Computed values

Ti3InN in Pm-3m, Sn substituting for Ti, 16.7% Sn by PBEsol+DMFT → largest persistent d-electron local moment in the paramagnet 0.351 μB, maximum instantaneous local moment of a d shell 1.607 μB